DFT results

We ran DFT-PBE on NaLiH2 (P4/mmm, no. 123) ((001) biaxial strain, ε = -2%) and found that its m_e* is 0.46 m₀.
We ran DFT-PBE on B2S2Te (I41md, no. 109) and found that its m_e* is 0.95 m₀.
We ran DFT (LDA) on WMoSe4 (P-6m2, no. 187) ((0001) biaxial strain, ε = -1%) and found that its m_e* is 0.44 m₀.
When ScSbTe3 (Cc) is calculated with DFT-PBE, the m_e* is 0.61 m₀.